Relaxed structures from a DFT study of interstitial B in Ga3AlAs4 (P-43m)

They can include metastable forms and reference structures, such as a clean host or a free molecule. Learned potentials proposed many of the starting structures, and made any amorphous part.

A periodic cell (Al6As24BGa18, charge +3), relaxed in DD-RSH-CAM:
49
Lattice="-5.6712 -5.6712 5.6712 -5.6712 5.6712 5.6712 -5.6712 0 -11.3425" pbc="T T T"
As -6.842 -1.179 -9.989
Ga -8.401 0.075 -8.429
As -9.855 -1.345 -7.031
As -7.045 1.511 -7.012
B -11.247 -5.563 -5.562
Ga -8.497 -2.834 -5.623
Al -5.673 0.02 -5.605
Al -11.265 0.081 -5.596
Ga -8.484 2.89 -5.557
As -10.01 -4.34 -4.342
As -7.065 -1.414 -4.188
As -12.702 -1.343 -4.189
As -9.847 1.439 -4.172
Ga -11.297 -2.835 -2.837
Ga -8.432 0.022 -2.752
Ga -14.114 0.079 -2.755
Ga -2.892 0.185 -2.847
Ga -11.221 2.9 -2.809
As -7.054 -4.224 -1.387
As -9.884 -1.407 -1.407
As -4.176 -1.36 -1.354
As -12.694 1.512 -1.396
As -7.028 1.468 -1.331
As -9.872 4.333 -1.342
As -15.649 -1.181 -1.177
Ga -8.435 -2.766 0.016
Al -11.293 0.034 -0.01
Al -5.645 0.043 0.092
Ga -8.483 2.865 0.07
As -9.942 -4.118 1.419
As -12.707 -1.339 1.448
As -9.893 1.436 1.444
As -4.125 1.427 1.437
As -7.038 -1.398 1.514
As -7.027 4.322 1.53
Ga -14.174 0.037 2.837
Ga -5.482 2.821 2.838
Ga -5.589 -2.78 2.933
Ga -11.329 -2.748 2.915
Ga -8.48 0.061 2.868
Ga -11.293 2.843 2.863
As -9.842 -1.386 4.316
As -7.027 1.514 4.305
Al -6.954 4.399 4.333
As -6.86 -4.317 4.488
Ga -8.411 -2.771 5.749
Al -11.28 0.055 5.692
Ga -8.496 2.851 5.835
As -9.906 1.443 7.189

A periodic cell (Al6As24BGa18, charge +2, net moment 1 μB), relaxed in DD-RSH-CAM:
49
Lattice="-5.6712 -5.6712 5.6712 -5.6712 5.6712 5.6712 -5.6712 0 -11.3425" pbc="T T T"
As -6.844 -1.192 -9.979
Ga -8.386 0.065 -8.445
As -9.843 -1.346 -7.041
As -7.051 1.516 -7.011
B -11.242 -5.56 -5.554
Ga -8.494 -2.828 -5.62
Al -5.672 0.037 -5.609
Al -11.277 0.063 -5.608
Ga -8.485 2.906 -5.558
As -10.01 -4.322 -4.33
As -7.061 -1.406 -4.192
As -12.715 -1.344 -4.178
As -9.856 1.442 -4.186
Ga -2.882 0.183 -2.853
Ga -11.298 -2.822 -2.826
Ga -8.434 0.036 -2.763
Ga -11.221 2.913 -2.809
Ga -14.125 0.075 -2.734
As -7.055 -4.218 -1.388
As -9.879 -1.39 -1.405
As -4.186 -1.366 -1.36
As -12.69 1.52 -1.393
As -7.029 1.469 -1.336
As -9.873 4.336 -1.34
As -15.644 -1.186 -1.177
Ga -8.44 -2.761 0.019
Al -11.292 0.046 -0.001
Al -5.643 0.025 0.074
Ga -8.477 2.872 0.069
As -9.948 -4.111 1.414
As -4.128 1.399 1.427
As -7.034 -1.401 1.515
As -12.71 -1.328 1.456
As -9.884 1.437 1.452
As -7.025 4.315 1.507
Ga -14.178 0.054 2.843
Ga -5.477 2.819 2.831
Ga -5.585 -2.792 2.937
Ga -11.327 -2.743 2.912
Ga -8.466 0.051 2.881
Ga -11.292 2.852 2.868
As -9.838 -1.392 4.323
As -7.024 1.496 4.309
Al -6.957 4.395 4.338
As -6.859 -4.304 4.482
Al -11.293 0.035 5.692
Ga -8.406 -2.788 5.753
Ga -8.501 2.845 5.842
As -9.918 1.414 7.188

A periodic cell (Al6As24BGa18, charge +1), relaxed in DD-RSH-CAM:
49
Lattice="-5.6712 -5.6712 5.6712 -5.6712 5.6712 5.6712 -5.6712 0 -11.3425" pbc="T T T"
Al -5.755 0.007 -11.228
As -7.133 1.424 -7.079
As -10.083 4.078 -6.807
Al -5.687 -0.004 -5.703
Ga -8.548 -2.743 -5.523
Ga -8.518 2.711 -5.522
As -4.263 1.397 -4.307
As -10.041 -4.174 -4.2
As -7.073 -1.351 -4.195
As -9.978 1.3 -4.182
Ga -2.82 -0.009 -2.925
Ga -5.691 2.789 -2.883
Ga -11.495 -2.712 -2.812
Ga -11.375 2.792 -2.829
Ga -8.513 -0.023 -2.742
Ga -14.184 -0.016 -1.938
As -7.119 -4.243 -1.491
As -4.242 -1.379 -1.483
As -9.972 -1.422 -1.373
As -7.067 1.406 -1.398
As -9.956 4.232 -1.428
As -12.623 1.547 -1.086
Ga -8.503 -2.858 -0.019
Al -5.641 -0.013 -0.012
Ga -8.497 2.831 -0.023
Al -11.268 -0.032 0.153
As -7.051 4.279 1.332
As -6.988 -1.507 1.379
As -4.191 1.412 1.354
As -1.475 -1.464 1.45
As -12.805 -1.422 1.45
As -9.834 1.408 1.466
Ga -5.603 2.875 2.715
Ga -5.532 -2.978 2.751
Ga -8.395 -0.056 2.791
Ga -14.26 0.02 2.825
Ga -2.851 -0.005 2.838
Ga -11.319 2.828 2.809
As -9.907 -1.453 4.127
As -6.99 1.44 4.132
As -7.015 -4.339 4.169
As -4.229 -1.478 4.213
Ga -8.511 -2.919 5.472
Al -11.374 -0.059 5.473
Al -5.617 0.017 5.541
Ga -8.418 2.889 5.484
As -7.178 -1.36 6.831
As -9.831 1.333 6.764
B -8.514 0.003 7.435

A periodic cell (Al6As24BGa18, net moment 1 μB), relaxed in DD-RSH-CAM with forces of up to 0.45 eV/Å left:
49
Lattice="-5.6712 -5.6712 5.6712 -5.6712 5.6712 5.6712 -5.6712 0 -11.3425" pbc="T T T"
As -7.071 1.465 -7.197
As -9.815 -1.504 -7.033
Al -5.463 0.248 -5.869
Ga -8.445 -3.09 -5.671
Al -11.276 -0.042 -5.714
Ga -8.467 2.834 -5.705
As -9.968 -4.403 -4.28
B -7.081 -2.438 -4.307
As -9.964 1.478 -4.299
As -6.891 -0.544 -4.113
Ga -11.299 -2.844 -2.948
Ga -2.84 -0.035 -2.854
Ga -11.416 2.836 -2.876
Ga -8.665 0.253 -2.661
As -4.325 -1.509 -1.553
As -9.865 -1.487 -1.46
As -12.716 1.275 -1.514
As -9.948 4.186 -1.414
As -7.046 1.496 -1.341
Al -11.285 -0.073 -0.051
Al -5.609 -0.036 -0.063
Ga -8.35 -2.805 -0.023
Ga -8.489 2.858 0.068
As -9.792 -4.168 1.378
As -12.724 -1.431 1.391
As -6.942 -1.435 1.411
As -9.81 1.266 1.372
As -4.218 1.37 1.378
As -7.053 4.233 1.456
Ga -11.367 2.537 2.746
Ga -5.575 -2.883 2.847
Ga -11.305 -2.845 2.805
Ga -14.186 -0.082 2.836
Ga -8.408 -0.09 2.828
Ga -2.827 -0.053 2.819
Ga -5.64 2.768 2.812
As -7.058 -4.303 4.216
As -9.881 -1.456 4.242
As -7.042 1.369 4.242
As -4.233 4.213 4.207
As -12.749 1.268 4.303
Ga -8.463 -2.897 5.63
Ga -8.543 2.8 5.581
Al -5.693 5.583 5.618
Al -11.301 -0.085 5.691
As -7.041 -1.451 6.992
As -9.891 1.366 7.049
As -7.14 4.216 7.021
Ga -8.479 -0.089 8.418

A periodic cell (Al6As24BGa18, charge -1), relaxed in DD-RSH-CAM:
49
Lattice="-5.6712 -5.6712 5.6712 -5.6712 5.6712 5.6712 -5.6712 0 -11.3425" pbc="T T T"
As -7.099 1.455 -7.211
As -9.823 -1.507 -7.05
Al -5.627 0.193 -5.779
Ga -8.477 2.835 -5.716
Ga -8.378 -2.962 -5.601
As -9.929 -4.379 -4.306
B -6.988 -2.286 -4.269
As -10.02 1.509 -4.342
As -6.552 -0.481 -3.687
Ga -11.283 -2.869 -2.94
Ga -2.886 -0.022 -2.859
Ga -5.644 2.783 -2.875
Ga -8.653 0.249 -2.816
Ga -11.425 2.834 -2.85
As -4.34 -1.558 -1.585
As -9.851 -1.459 -1.509
As -12.74 1.299 -1.471
As -9.998 4.217 -1.377
As -7.115 1.512 -1.341
Ga -8.347 -2.791 -0.061
Al -11.284 -0.094 -0.073
Al -5.627 -0.036 -0.138
Ga -8.516 2.879 0.076
As -9.796 -4.161 1.317
As -9.763 1.194 1.348
As -4.246 1.365 1.344
As -12.73 -1.439 1.394
As -6.909 -1.448 1.382
As -7.069 4.243 1.473
Ga -11.368 2.424 2.676
Ga -5.57 -2.904 2.838
Ga -14.211 -0.095 2.847
Ga -8.378 -0.133 2.817
Ga -2.858 -0.047 2.792
Ga -5.654 2.759 2.804
As -7.07 -4.307 4.215
As -9.89 -1.467 4.227
As -7.053 1.359 4.241
As -4.248 4.215 4.201
As -12.746 1.238 4.301
Ga -8.469 -2.89 5.629
Al -5.622 -0.055 5.611
Ga -8.543 2.815 5.569
Al -5.691 5.593 5.627
Al -11.3 -0.1 5.695
As -7.04 -1.461 7.004
As -9.874 1.356 7.043
As -7.142 4.21 7.028
Ga -8.47 -0.08 8.437

A periodic cell (Al6As24BGa18, charge -2, net moment 1 μB), relaxed in DD-RSH-CAM:
49
Lattice="-5.6712 -5.6712 5.6712 -5.6712 5.6712 5.6712 -5.6712 0 -11.3425" pbc="T T T"
As -7.114 1.361 -7.151
As -9.745 4.088 -6.92
Al -5.683 -0.021 -5.776
Ga -8.548 -2.857 -5.733
Ga -8.34 2.76 -5.536
As -10.033 -4.289 -4.393
As -7.123 -1.394 -4.351
As -9.936 1.357 -4.291
Ga -2.944 0.002 -3.229
Ga -11.38 -2.879 -2.891
Ga -5.697 -2.816 -2.946
Ga -11.389 2.79 -2.921
Ga -8.512 -0.01 -2.849
Ga -5.723 2.885 -2.773
As -7.173 -4.174 -1.569
As -4.258 -1.376 -1.575
As -9.995 -1.405 -1.475
As -12.829 1.38 -1.499
As -9.985 4.188 -1.508
As -7.147 1.433 -1.399
Ga -8.579 -2.829 -0.077
Al -5.706 -0.057 -0.092
Al -11.377 0.03 -0.041
Ga -8.447 3.019 0.052
B -7.561 4.605 0.973
As -10.121 -4.127 1.319
As -4.201 1.273 1.314
As -9.922 1.435 1.332
As -7.143 -1.434 1.36
As -12.73 -1.346 1.48
As -6.155 4.502 2.346
Ga -2.812 -0.106 2.746
Ga -5.729 -2.894 2.77
Ga -14.302 0.025 2.775
Ga -8.602 -0.047 2.798
Ga -5.376 2.433 3.093
As -7.225 -4.307 4.117
As -4.3 -1.452 4.184
As -10.036 -1.356 4.325
As -7.153 1.279 4.294
Al -5.73 5.597 5.452
Ga -8.538 -2.839 5.597
Al -11.692 -0.01 5.644
Ga -8.591 2.838 5.58
Al -5.702 -0.086 5.668
As -10.027 1.373 6.958
As -7.079 4.199 6.953
As -7.143 -1.46 7.079
Ga -8.646 -0.067 8.455

A periodic cell (Al6As24BGa18, charge -3), relaxed in DD-RSH-CAM with forces of up to 0.10 eV/Å left:
49
Lattice="-5.6712 -5.6712 5.6712 -5.6712 5.6712 5.6712 -5.6712 0 -11.3425" pbc="T T T"
As -7.07 1.326 -7.184
As -9.613 4.001 -6.834
Al -5.666 -0.037 -5.782
Ga -8.575 -2.895 -5.712
Ga -8.224 2.677 -5.476
As -10.134 -4.394 -4.535
As -7.13 -1.393 -4.357
As -9.924 1.347 -4.281
Ga -2.965 0.041 -3.214
Ga -11.339 -2.926 -2.955
Ga -5.705 -2.811 -2.944
Ga -11.37 2.799 -2.906
Ga -8.51 -0.013 -2.829
As -7.187 -4.181 -1.584
As -4.264 -1.367 -1.568
As -10.011 -1.415 -1.489
As -12.86 1.376 -1.528
As -9.927 4.191 -1.49
As -7.161 1.459 -1.371
Ga -8.599 -2.841 -0.088
Al -5.712 -0.049 -0.093
Al -11.388 0.052 -0.065
Ga -8.389 3.084 0.152
B -7.496 4.657 1.11
As -10.161 -4.109 1.322
As -7.17 -1.418 1.34
As -4.212 1.281 1.319
As -9.92 1.443 1.331
As -12.712 -1.317 1.497
As -6.055 4.525 2.525
Ga -2.787 -0.121 2.7
Ga -14.349 0.069 2.715
Ga -5.745 -2.846 2.762
Ga -8.608 -0.04 2.81
Ga -11.399 -2.762 2.926
Ga -5.311 2.428 3.157
As -7.305 -4.192 4.098
As -4.274 -1.442 4.175
As -10.06 -1.313 4.349
As -7.146 1.28 4.299
Al -5.885 5.401 5.06
Ga -8.577 -2.783 5.626
Ga -8.589 2.852 5.588
Al -5.698 -0.094 5.664
Al -11.723 0.004 5.694
As -7.028 4.2 6.907
As -10.039 1.403 6.963
As -7.136 -1.456 7.095
Ga -8.741 -0.139 8.441

A periodic cell (Al6As24BGa18, atomic moments summing to 0.6 μB), relaxed in r2SCAN with forces of up to 0.18 eV/Å left:
49
Lattice="-5.6712 -5.6712 5.6712 -5.6712 5.6712 5.6712 -5.6712 0 -11.3425" pbc="T T T"
As -7.144 -1.461 -9.844
Ga -8.573 -0.027 -8.438
As -7.12 1.387 -7.065
As -9.971 -1.352 -6.925
As -9.985 4.153 -6.939
Al -5.701 -0.044 -5.676
Ga -8.532 -2.832 -5.603
Ga -8.537 2.743 -5.593
Al -11.427 0.024 -5.544
As -4.274 1.385 -4.314
As -10.008 -4.251 -4.243
As -7.098 -1.425 -4.211
As -9.954 1.372 -4.16
Ga -2.847 0.058 -2.871
Ga -5.705 2.723 -2.874
Ga -11.422 -2.818 -2.816
Ga -8.531 -0.049 -2.773
Ga -11.374 2.78 -2.77
Ga -14.287 0.03 -2.535
As -7.177 -4.265 -1.497
As -4.281 -1.351 -1.498
As -9.948 -1.462 -1.376
As -7.107 1.369 -1.38
As -9.944 4.218 -1.394
As -12.727 1.406 -1.264
Ga -8.494 -2.853 0.023
Al -5.683 -0.039 0.039
Ga -8.515 2.805 0.032
Al -11.329 -0.056 0.081
Al -0.076 -0.04 0.064
As -12.798 -1.469 1.446
As -4.256 1.378 1.433
As -7.088 4.249 1.435
As -7.011 -1.522 1.474
As -9.896 1.365 1.458
Ga -8.465 -0.075 2.835
Ga -14.266 -0.028 2.797
Ga -11.338 2.797 2.826
Ga -5.622 2.825 2.815
Ga -5.625 -2.879 3.062
As -9.936 -1.553 4.159
As -7.014 1.396 4.192
As -7.165 -4.276 4.347
Al -11.522 -0.205 5.397
Ga -8.354 3.008 5.425
Ga -8.547 -2.823 5.736
As -9.794 1.237 6.191
As -7.231 -1.346 7.209
B -9.957 1.411 8.076
